Computed values

Q: What does r2SCAN give for cleavage through a sheet of interstitial Ni in the (10-10) plane of aluminium nitride [P6_3mc, hexagonal] (hexagonal wurtzite, nickel at 1.62 atoms per nm² or 1 per 4 primitive cells in the plane, uncharged cell, split between atomic planes 1.79 Å apart exposing Al and N on both surfaces, Ni on the relaxed free surface after separation) (remark: may depend on the slab's thickness; may be a surface state)?
A: The vacuum-referenced binding energy of the highest occupied state of the Ni-bearing face is 4.12 eV.

Q: What does DD-PBE0 on HSE06 geometries give for a Sr-on-Hf substitution neighboring the Li interstitial (Sr_Hf–Li_i) in m-hafnium(IV) oxide (charge 0, spin 1/2, about C1 symmetry, nucleus: Hf with 7 O at 2.02 to 2.70 Å and 1 Li at 2.57 Å, 2.7 Å from the atom with the most spin) (remark: this charge is never the stable one; the isotropic part lacks core polarization)?
A: The Hf-177 isotropic HFCC is -15.3 MHz and the ¹⁷⁷Hf dipolar HFC A_dip (A∥ = A_iso + 2A_dip) is -0.39 MHz.